Calculated properties

Cu2PdSc4Mg [R-3m], In_Pd, 1 of 4 replaced
functional: DFT (r2SCAN)
density of states within about 0.4 eV of the Fermi level: 0.772 states/eV per atom

PbSi8C [Cm]
functional: GFN1-xTB (tight binding)
density of states within about 0.4 eV of the Fermi level: 0.272 states/eV per atom